Calculated properties

With LAK on r2SCAN geometries, we obtain for an O atom (bonded to 1 In, 1 Ga and 2 Zn; 2.98 Å from the defect) at an O vacancy holding one H (charge +1; as H on metal; the missing O was bonded to 1 In and 3 Zn; nearest metals Zn at 1.8 Å, Zn at 2.0 Å, In at 2.2 Å, Zn at 2.6 Å and Ga at 3.3 Å) in am-InGaZnO4 (remark: such values missed their lab check; a learned potential made the glass) a C_Q(¹⁷O) of 3.28 MHz.